1. an antiparallel bilayer of CdI2-type CaBr2 sliding from AbC AcB to AbC BaC stacking, sites lettered from the bottom, anions in capitals: r²SCAN+rVV10 (remark: not checked against measurements) change in the potential step ΔV = V(vacuum above) − V(vacuum below) 77.6 mV, switchable vertical polarization in 2D (half the absolute difference in areal dipole density between the two states) 0.344 pC/m, interlayer binding energy E_b 9.45 meV/Å^2, barrier height along the sliding path 15.03 meV per unit cell, sliding energy barrier per unit area 0.973 meV/Å^2, maximum interfacial shear stress between the sliding layers 205 MPa
2. bilayer of GaSe-type Ga2SSe (Se-Ga-Ga-S from the bottom) on GaS sliding from AbbA BccB to AbbA CaaC stacking, registry given bottom first, anions in caps, strained to a shared lattice constant a: HSE06-D3(BJ) on r²SCAN+rVV10 geometries (remark: not checked against measurements) change in the potential step ΔV = V(vacuum above) − V(vacuum below) 21.2 mV, switchable vertical polarization in 2D (half the absolute difference in areal dipole density between the two states) 0.094 pC/m